DFT results

At the LAK level, a beta-N4Si3(0001) slab (thickness t = 5.8 Å) shows an ionization energy of 6.44 eV.